With EAM (force field), we obtain for L21 TaCo2Al (under biaxial strain of +1% in the (001) plane) an E_strained − E_unstrained of 0.050 meV/atom and a mean in-plane stress (negative in compression) of 0.147 GPa. Calculations on Au2ClF3 (C2) (under +5.4% shear between [001] and [010]) with HSE06+D3(BJ) yield a calculated Eg of 0.56 eV. Calculations on BiSb3S3 (R-3m) (under biaxial strain of +1% in the (0001) plane) with rVV10 yield a near-Fermi-level density of states (DOS, window half-width ≈ 0.4 eV) of 0.125 states/eV per atom, an E_strained − E_unstrained of 1.485 meV/atom and a mean in-plane stress (negative in compression) of 0.828 GPa. With HSE06+D3, we obtain for C2H6Hg (P2_1/c) (with the lattice vectors of C2H6Zn) a calculated min. direct gap of 5.279 eV.